First-principles data

PBE run on In2ClBr (P4/mmm) (remark: without LO-TO splitting) finished: highest Γ-point phonon frequency = 126 cm^-1
PBE+D3(BJ) run on GaInSeTe (P-3m1, No. 164), (0001) biaxial strain, ε_∥ = +2%, ε_⊥ = 0 (remark: without LO-TO splitting) finished: highest Γ-point phonon frequency = 238 cm^-1
PET-MAD-S 1.6 (machine-learned potential) run on Re (P63/mmc), +3% uniaxial strain along [0001], other dimensions held (remark: without LO-TO splitting) finished: highest Γ-point phonon frequency = 142 cm^-1
CHGNet 0.3.0 (machine-learned potential) run on AlYLa₂O₆ (R-3, No. 148) (remark: without LO-TO splitting) finished: highest Γ-point phonon frequency = 664 cm^-1
PET-OMAD-S (machine-learned potential) run on CuNa₂Cl₃ (P-3m1, No. 164) (remark: without LO-TO splitting) finished: highest Γ-point phonon frequency = 255 cm^-1
SevenNet-0 (machine-learned potential) run on NiCoRuSi₆ (I4mm, No. 107) (remark: without LO-TO splitting) finished: highest Γ-point phonon frequency = 361 cm^-1
GFN1-xTB (tight binding) run on 413 MAX phase AlTi₄N₃, (0001) in-plane biaxial strain of -1% (remark: without LO-TO splitting) finished: highest Γ-point phonon frequency = 485 cm^-1 [measured: unstrained AlTi4N3 (P63/mmc): highest zone-centre phonon = 596 cm⁻¹ (highest Raman-active mode, E1g, Raman spectroscopy)]
PBE+D3(BJ) run on 1T-SnSe₂ (P-3m1, No. 164), under uniaxial strain of +1.5% in the [11-20] direction (remark: without LO-TO splitting) finished: highest Γ-point phonon frequency = 237 cm^-1